Formula  Space group  System  Functional  Result
ZrSn2Se4  Pbam  temperature: 900, bands: hse06, carriers: electrons, doping: 19  AMSET without the carriers' screening of phonons (r2SCAN's bands fitted to HSE06's, with spin-orbit coupling)  n-type carrier mobility at 900 K computed with AMSET 5 cm2/V·s; AMSET-calculated n-type mobility at 900 K along the axis with the second-highest mobility 0.0 cm2/V·s; fraction of electron scattering due to polar phonons in the pure crystal at 900 K 93 %; 1/τ_POP (electrons, pure crystal, 900 K) 403.3 per ps; AMSET-calculated mobility at 900 K for an electron concentration of 10¹⁹ cm⁻³ 5 cm2/V·s; electron conductivity σn at 900 K (10¹⁹ electrons/cm³, AMSET) 8 S/cm
Cu₄TiSe₄  No. 160  temperature: 900, bands: hse06, carriers: electrons, doping: 19  AMSET without the carriers' screening of phonons (r2SCAN's bands fitted to HSE06's, with spin-orbit coupling)  n-type carrier mobility at 900 K computed with AMSET 109 cm2/V·s; AMSET-calculated n-type mobility at 900 K along the axis with the second-highest mobility 94 cm2/V·s; fraction of electron scattering due to polar phonons in the pure crystal at 900 K 93 %; 1/τ_POP (electrons, pure crystal, 900 K) 46.9 per ps; AMSET-calculated mobility at 900 K for an electron concentration of 10¹⁹ cm⁻³ 88 cm2/V·s; electron conductivity σn at 900 K (10¹⁹ electrons/cm³, AMSET) 141 S/cm
MgCdTe4  R-3  temperature: 900, bands: hse06, carriers: electrons, doping: 19  AMSET without the carriers' screening of phonons (r2SCAN's bands fitted to HSE06's, with spin-orbit coupling)  n-type carrier mobility at 900 K computed with AMSET 6 cm2/V·s; AMSET-calculated n-type mobility at 900 K along the axis with the second-highest mobility 6 cm2/V·s; fraction of electron scattering due to polar phonons in the pure crystal at 900 K 96 %; 1/τ_POP (electrons, pure crystal, 900 K) 241.3 per ps; AMSET-calculated mobility at 900 K for an electron concentration of 10¹⁹ cm⁻³ 5 cm2/V·s; electron conductivity σn at 900 K (10¹⁹ electrons/cm³, AMSET) 8 S/cm
scheelite-type lead molybdate  -  temperature: 900, bands: hse06, carriers: electrons, doping: 19  AMSET without the carriers' screening of phonons (r2SCAN's bands fitted to HSE06's, with spin-orbit coupling)  n-type carrier mobility at 900 K computed with AMSET 1 cm2/V·s; AMSET-calculated n-type mobility at 900 K along the axis with the second-highest mobility 2 cm2/V·s; fraction of electron scattering due to polar phonons in the pure crystal at 900 K 100 %; 1/τ_POP (electrons, pure crystal, 900 K) 967.6 per ps; AMSET-calculated mobility at 900 K for an electron concentration of 10¹⁹ cm⁻³ 1 cm2/V·s; electron conductivity σn at 900 K (10¹⁹ electrons/cm³, AMSET) 2 S/cm
cinnabar (mercury sulfide)  -  temperature: 900, bands: hse06, carriers: electrons, doping: 19  AMSET without the carriers' screening of phonons (r2SCAN's bands fitted to HSE06's, with spin-orbit coupling)  n-type carrier mobility at 900 K computed with AMSET 12 cm2/V·s; AMSET-calculated n-type mobility at 900 K along the axis with the second-highest mobility 10 cm2/V·s; fraction of electron scattering due to polar phonons in the pure crystal at 900 K 98 %; 1/τ_POP (electrons, pure crystal, 900 K) 303.8 per ps; AMSET-calculated mobility at 900 K for an electron concentration of 10¹⁹ cm⁻³ 12 cm2/V·s; electron conductivity σn at 900 K (10¹⁹ electrons/cm³, AMSET) 20 S/cm
AgCuMgGeTe4  I-4  temperature: 900, bands: hse06, carriers: electrons, doping: 19  AMSET without the carriers' screening of phonons (r2SCAN's bands fitted to HSE06's, with spin-orbit coupling)  n-type carrier mobility at 900 K computed with AMSET 48 cm2/V·s; AMSET-calculated n-type mobility at 900 K along the axis with the second-highest mobility 52 cm2/V·s; fraction of electron scattering due to polar phonons in the pure crystal at 900 K 78 %; 1/τ_POP (electrons, pure crystal, 900 K) 54.8 per ps; AMSET-calculated mobility at 900 K for an electron concentration of 10¹⁹ cm⁻³ 37 cm2/V·s; electron conductivity σn at 900 K (10¹⁹ electrons/cm³, AMSET) 59 S/cm
I-copper tungsten selenide  -  temperature: 900, bands: hse06, carriers: electrons, doping: 19  AMSET without the carriers' screening of phonons (r2SCAN's bands fitted to HSE06's, with spin-orbit coupling)  n-type carrier mobility at 900 K computed with AMSET 4 cm2/V·s; AMSET-calculated n-type mobility at 900 K along the axis with the second-highest mobility 5 cm2/V·s; fraction of electron scattering due to polar phonons in the pure crystal at 900 K 69 %; 1/τ_POP (electrons, pure crystal, 900 K) 73.3 per ps; AMSET-calculated mobility at 900 K for an electron concentration of 10¹⁹ cm⁻³ 2 cm2/V·s; electron conductivity σn at 900 K (10¹⁹ electrons/cm³, AMSET) 4 S/cm
Bi₆TeO₁₂  No. 148  temperature: 900, carriers: electrons, doping: 19  AMSET, without screening, in r2SCAN with spin-orbit coupling  n-type carrier mobility at 900 K computed with AMSET 1 cm2/V·s; n-type Seebeck coefficient S (10¹⁹ cm⁻³, 900 K, AMSET) -497 μV K⁻¹; n-type PF_max at 900 K calculated with AMSET 2.4 μW/(cm K²)
Cs₂ZnO₂  No. 72  temperature: 900, bands: hse06, carriers: electrons, doping: 19  AMSET without the carriers' screening of phonons (r2SCAN's bands fitted to HSE06's, with spin-orbit coupling)  n-type carrier mobility at 900 K computed with AMSET 6 cm2/V·s; AMSET-calculated n-type mobility at 900 K along the axis with the second-highest mobility 6 cm2/V·s; fraction of electron scattering due to polar phonons in the pure crystal at 900 K 93 %; 1/τ_POP (electrons, pure crystal, 900 K) 769.5 per ps; AMSET-calculated mobility at 900 K for an electron concentration of 10¹⁹ cm⁻³ 5 cm2/V·s; electron conductivity σn at 900 K (10¹⁹ electrons/cm³, AMSET) 9 S/cm
ScInO₃  No. 148  -  AMSET without the carriers' screening of phonons (r2SCAN's bands fitted to HSE06's, with spin-orbit coupling)  n-type carrier mobility at 900 K computed with AMSET 9 cm2/V·s; n-type PF_max at 900 K calculated with AMSET 2.3 μW/(cm K²); n-type Seebeck coefficient S (10¹⁹ cm⁻³, 900 K, AMSET) -308 μV K⁻¹; maximum figure of merit zT under electron doping at 900 K using an assumed lattice thermal conductivity 0.18; AMSET-calculated n-type mobility at 900 K along the axis with the second-highest mobility 9 cm2/V·s; 1/τ_POP (electrons, pure crystal, 900 K) 374.5 per ps
Rb₂BaPb₂UO₉  No. 165  temperature: 900, bands: hse06, carriers: electrons, doping: 19  AMSET without the carriers' screening of phonons (r2SCAN's bands fitted to HSE06's, with spin-orbit coupling)  n-type carrier mobility at 900 K computed with AMSET 6 cm2/V·s; AMSET-calculated n-type mobility at 900 K along the axis with the second-highest mobility 8 cm2/V·s; fraction of electron scattering due to polar phonons in the pure crystal at 900 K 95 %; 1/τ_POP (electrons, pure crystal, 900 K) 425.3 per ps; AMSET-calculated mobility at 900 K for an electron concentration of 10¹⁹ cm⁻³ 5 cm2/V·s; electron conductivity σn at 900 K (10¹⁹ electrons/cm³, AMSET) 9 S/cm
CsCu₃O₂  No. 164  temperature: 900, bands: hse06, carriers: electrons, doping: 19  AMSET without the carriers' screening of phonons (r2SCAN's bands fitted to HSE06's, with spin-orbit coupling)  n-type carrier mobility at 900 K computed with AMSET 2 cm2/V·s; AMSET-calculated n-type mobility at 900 K along the axis with the second-highest mobility 2 cm2/V·s; fraction of electron scattering due to polar phonons in the pure crystal at 900 K 98 %; 1/τ_POP (electrons, pure crystal, 900 K) 809.5 per ps; AMSET-calculated mobility at 900 K for an electron concentration of 10¹⁹ cm⁻³ 2 cm2/V·s; electron conductivity σn at 900 K (10¹⁹ electrons/cm³, AMSET) 3 S/cm
In₆MoO₁₂  No. 148  temperature: 900, bands: hse06, carriers: electrons, doping: 19  AMSET without the carriers' screening of phonons (r2SCAN's bands fitted to HSE06's, with spin-orbit coupling)  n-type carrier mobility at 900 K computed with AMSET 0.0 cm2/V·s; AMSET-calculated n-type mobility at 900 K along the axis with the second-highest mobility 0.0 cm2/V·s; fraction of electron scattering due to polar phonons in the pure crystal at 900 K 98 %; 1/τ_POP (electrons, pure crystal, 900 K) 1284.0 per ps; AMSET-calculated mobility at 900 K for an electron concentration of 10¹⁹ cm⁻³ 0.0 cm2/V·s; electron conductivity σn at 900 K (10¹⁹ electrons/cm³, AMSET) 0.00 S/cm
AgCuSc₂Te₄  No. 160  temperature: 900, bands: hse06, carriers: electrons, doping: 19  AMSET without the carriers' screening of phonons (r2SCAN's bands fitted to HSE06's, with spin-orbit coupling)  n-type carrier mobility at 900 K computed with AMSET 12 cm2/V·s; AMSET-calculated n-type mobility at 900 K along the axis with the second-highest mobility 15 cm2/V·s; fraction of electron scattering due to polar phonons in the pure crystal at 900 K 93 %; 1/τ_POP (electrons, pure crystal, 900 K) 179.3 per ps; AMSET-calculated mobility at 900 K for an electron concentration of 10¹⁹ cm⁻³ 11 cm2/V·s; electron conductivity σn at 900 K (10¹⁹ electrons/cm³, AMSET) 19 S/cm
K4ZnGa12P10  I-43m  temperature: 900, bands: hse06, carriers: electrons, doping: 19  AMSET without the carriers' screening of phonons (r2SCAN's bands fitted to HSE06's, with spin-orbit coupling)  n-type carrier mobility at 900 K computed with AMSET 41 cm2/V·s; AMSET-calculated n-type mobility at 900 K along the axis with the second-highest mobility 41 cm2/V·s; fraction of electron scattering due to polar phonons in the pure crystal at 900 K 97 %; 1/τ_POP (electrons, pure crystal, 900 K) 89.9 per ps; AMSET-calculated mobility at 900 K for an electron concentration of 10¹⁹ cm⁻³ 36 cm2/V·s; electron conductivity σn at 900 K (10¹⁹ electrons/cm³, AMSET) 58 S/cm
indium monoxide (InO)  No. 139  temperature: 900, bands: hse06, carriers: electrons, doping: 19  AMSET without the carriers' screening of phonons (r2SCAN's bands fitted to HSE06's, with spin-orbit coupling)  n-type carrier mobility at 900 K computed with AMSET 51 cm2/V·s; AMSET-calculated n-type mobility at 900 K along the axis with the second-highest mobility 33 cm2/V·s; fraction of electron scattering due to polar phonons in the pure crystal at 900 K 97 %; 1/τ_POP (electrons, pure crystal, 900 K) 167.9 per ps; AMSET-calculated mobility at 900 K for an electron concentration of 10¹⁹ cm⁻³ 42 cm2/V·s; electron conductivity σn at 900 K (10¹⁹ electrons/cm³, AMSET) 67 S/cm